DFT results

DFT (r2SCAN) predicts that YCoNi2B2 (Cmmm) has a theoretical density of 7.29 g/cc, an E_coh of 5.54 eV per atom and a density of states at the Fermi level of 0.352 per eV per atom.
r²SCAN+rVV10 predicts that MgGa2Br8 (P-3m1) has a volume of 29 Å3/atom.
DFT (r2SCAN) predicts that hexagonal LiN (P6/m) has a ΔHf of -0.3 eV per atom.
r²SCAN+rVV10 predicts that ScI2 (P-3m1) has a smallest eigenvalue of the plasma frequency tensor of 0.51 eV, an α_sol (flat surface) of 69 %, a LSPR quality factor −ε′/ε″ (λ = 633 nm) of 0.00 and a reflectance (633 nm) of 7 %.
linear response in PBEsol predicts that rhombohedral TiZr3N4 (R-3m) has a λ of 0.70.
DFT (r2SCAN) gives C3N4 (I-42m) a static relative permittivity of 7.
DFT (r2SCAN) predicts that orthorhombic KTiO3H (Pmma) has a calculated minimum direct band gap of 2.00 eV.
PBE, from the optical spectrum gives YAu2Si2 (I4/mmm) (wavelength: 633, thickness: 10) an intraband plasma energy ħω_p of 4.92 eV.
DFT (r2SCAN) predicts that monoclinic Zn4LiP3 (Cm) has a ΔHf of -0.4 eV per atom.
DFT-PBEsol gives LiRuPtGe (Pnma) a volume of 13 Å3/atom.
DFT (r2SCAN) gives tetragonal NiLaSb2 (P4/nmm) a highest zone-centre vibrational wavenumber excluding the longitudinal-optical (LO) shift of 203 cm^-1 and a wavenumber of the softest optical phonon of -36 cm^-1.
r²SCAN+rVV10 predicts that tetragonal InBiAg2Te4 (I-42m) (remark: without LO-TO splitting) has a highest phonon wavenumber at q = 0 (without LO–TO splitting) of 164 cm^-1.